Simulation summary

## the reaction H2* → 2 H* on Si-terminated NiSi2(111) precovered with 13.0 Ni per nm², 1.15 nm² cell
optB88-vdW//rev-vdW-DF2 results
remark: not checked against measurements
reaction energy (each species adsorbed separately): 0.37 eV

## reaction Al(CH3)2* → Al(CH3)* + CH3* on Al/Cu-terminated η2-CuAl(001) (axes b < c < a)
rev-vdW-DF2 results
remark: this method puts whole depositions too far uphill
reaction energy (each species adsorbed separately): -0.18 eV

## α-cristobalite SiO2(101) with 4.9 single silanols per nm², reaction O-AlCl2* + N2H4 → O-AlCl(NHNH2)* + HCl (co-reactant's ligand exchange; following O-H* + AlCl3 → O-AlCl2* + HCl; the grafted Al is bonded to one O and one OH of the surface), 1.63 nm² cell
HSE06-D3(BJ)//r2SCAN+rVV10 with a CCSD(T) cluster correction results
remark: not checked against measurements
reaction energy (from the separated reactants to the separated products): 0.63 eV

## surface reaction HI(ads) → H(ads) + I(ads) on tetragonal WSi2(112) (Si-terminated, O precoverage 14.5 nm⁻²), cell cross-section 1.24 nm^2
rev-vdW-DF2 results
remark: not checked against measurements; the surface itself rearranges; the layer rearranges into a lower form than its reference; the layer has a lower arrangement that the search missed; may include a further rebuilding of the surface
reaction energy (each species adsorbed separately): -0.75 eV

## decomposition of adsorbed CHNH2 to adsorbed NH2 and adsorbed CH on Al/Ru-terminated RuAl(110)
rev-vdW-DF2 results
remark: not checked against measurements
reaction energy (each species adsorbed separately): -0.67 eV

## reaction SiH3Cl* → SiH2Cl* + H* on Si-terminated CoSi2(111) precovered with 3.6 CO per nm², cell cross-section 1.12 nm^2
r2SCAN+rVV10//rev-vdW-DF2 results
remark: not checked against measurements
reaction energy (each species adsorbed separately): -0.61 eV

## β-Si3N4(0001) with 6.0 NH2 and 6.0 NH per nm², etch step (*N)2SiF2 + HCl(g) → (*N)SiClF2 + *NH (HCl breaking the Si-N back bond; once the site has reacted with 1 HF; the site also has a dative bond to *NH2), 1.50 nm² cell
ωB97M-V//r2SCAN+rVV10 results
remark: not checked against measurements
reaction energy (from the separated reactants to the product): 0.16 eV

## elementary step cyclo[C(CH3)(O)CHCCHCH]* → cyclo[C(CH3)(O)CHCCCH]* + H* on the Rh(100) surface
r2SCAN+rVV10//rev-vdW-DF2 results
remark: not checked against measurements
reaction energy (each species adsorbed separately): 0.07 eV

## reaction HfHCp(NH)* → HfH(NH)* + (Cp)* on Hf/N-terminated HfN(100)
r2SCAN+rVV10//rev-vdW-DF2 results
remark: this method puts whole depositions too far uphill
reaction energy (each species adsorbed separately): 0.94 eV

## clean (111) surface of Pt, reaction C5H5* + H* → CpH (ligand's removal by adsorbed hydrogen; following CpH → C5H5* + H*), periodic surface cell, 1.07 nm²
rev-vdW-DF2//r2SCAN+rVV10 results
remark: not checked against measurements; its electronic state is in doubt
reaction energy (to the separated products): 2.28 eV
reaction energy (to the adsorbed products, before desorption): 0.08 eV
desorption energy of the gaseous product: 2.21 eV

## the reaction MoBr4* + Si* → MoBr3* + SiBr* on Si-terminated hexagonal MoSi2(10-11)
rev-vdW-DF2 results
remark: this method puts whole depositions too far uphill; the surface itself rearranges
reaction energy (each species adsorbed separately): -0.28 eV

## dissociation of adsorbed H2O into adsorbed OH and H on CO-precovered Ru(0001) (9.8 CO per nm²), cell cross-section 1.02 nm^2
rev-vdW-DF2 results
remark: not checked against measurements
reaction energy (each species adsorbed separately): 0.04 eV

## a-Zr2Al2O7, reaction Zr-O + HCl → Zr-Cl + H-O of one molecule with one Zr-O bond, mean of representative bonds, n = 3
r2SCAN+rVV10 results
remark: this method missed its lab check on reaction energies; a learned potential made the glass; the search is unsure in glasses with a metal; many such bonds gave no path; at some sites the attacked bond doesn't fully break; at some sites it includes a lasting rearrangement of the glass
reaction energy (from the free gas and the empty glass, negative if favourable): 2.03 eV

## a-GeSe2, reaction Ge-Se + H2O → Ge-OH + H-Se of one molecule with one Ge-Se bond, lowest identified by screening such bonds
r2SCAN+rVV10 results
remark: this method missed its lab check on reaction energies; a learned potential made the glass
reaction energy (from the free gas and the empty glass, negative if favourable): -0.27 eV

## a-WO3, reaction W-O + H2S → W-SH + H-O of one molecule with one W-O bond, scission of a representative 1.81 Å bond, with 4 O around the attacked tungsten and 2 W subtending 124° at the leaving oxygen
r2SCAN+rVV10 results
remark: this method missed its lab check on reaction energies; a learned potential made the glass; its cells are open ones, with large voids; the search is unsure in glasses with a metal; the attacked bond doesn't fully break
reaction energy (from the free gas and the empty glass, negative if favourable): 0.18 eV

## reaction NO* → N* + O* on Si/Ti-terminated C54-TiSi2(131) (axes a < b < c)
RPBE//rev-vdW-DF2 results
remark: not checked against measurements
reaction energy (each species adsorbed separately): -3.03 eV

## the reaction cyclo[CH2CH2CHCHCH2CHCHCH]* + O* → cyclo[CCH2CH2CHCHCHCH2CH]* + OH* on Ir(100)
RPBE//rev-vdW-DF2 results
remark: not checked against measurements
reaction energy (each species adsorbed separately): -0.14 eV

## CFCCHC(CF2)O* → CF2CCHCCF* + O* step on a θ-CuAl2(101) slab with mixed Al/Cu termination
optB88-vdW//rev-vdW-DF2 results
remark: not checked against measurements; the surface itself rearranges
reaction energy (each species adsorbed separately): -1.37 eV

## a-MgSiO3, reaction Mg-O + NH3 → Mg-NH2 + H-O of one molecule with one Mg-O bond, low-product bond of 1.88 Å, the attacked Mg in 4-fold O coordination, the leaving O linked to 1 Si and 2 Mg at 118° and 119° to the bond
r2SCAN+rVV10 results
remark: this method missed its lab check on reaction energies; a learned potential made the glass; other bonds change too; the search is unsure in glasses with a metal; the attacked bond doesn't fully break
reaction energy (from the free gas and the empty glass, negative if favourable): -0.56 eV

## reaction Si2H6* → SiH3SiH2* + H* on Si-terminated PtSi(011) (axes b < a < c) precovered with 3.8 CH2CHCH2 per nm², cell cross-section 1.58 nm^2
r2SCAN+rVV10//rev-vdW-DF2 results
remark: not checked against measurements
reaction energy (each species adsorbed separately): -0.63 eV

## a-TiO2, reaction Ti-O + HBr → Ti-Br + H-O of one molecule with one Ti-O bond, mean of representative bonds, n = 2
r2SCAN on r2SCAN+rVV10 geometries results
remark: the same calculation in r2SCAN+rVV10 missed its lab check on reaction energies; a learned potential made the glass; the search is unsure in glasses with a metal; many such bonds gave no path; at some sites the attacked bond doesn't fully break
reaction energy (from the free gas and the empty glass, negative if favourable): 2.15 eV

## (2×1)-reconstructed Si(100) surface with each dimer atom capped by a single H, etch step (*Si)2SiBr2 → the surface without it + SiBr2(g) (SiBr2 leaving; once the site has reacted with 1 HBr), supercell cross-section 1.18 nm²
r2SCAN+rVV10 results
remark: this method missed its lab check on desorption
reaction energy (to the separated products): 3.39 eV

## mono-H-terminated Ge(100)-(2×1) (one H bonded to each dimer atom), etch step H(g) → H (on its neighbour Ge), with the surface's Ge-Ge parted (the first reaction of H• near the Ge-Ge back bond of (*Ge)2(*GeH)GeH), 1.28 nm^2 surface supercell
r2SCAN+rVV10 results
remark: not checked against measurements
reaction energy (from the separated reactants to the product): -1.04 eV

## the reaction AlCpCl2* → AlCpCl* + Cl* on Al-terminated Ni2Al3(10-11)
r2SCAN+rVV10//rev-vdW-DF2 results
remark: this method puts whole depositions too far uphill
reaction energy (each species adsorbed separately): -0.13 eV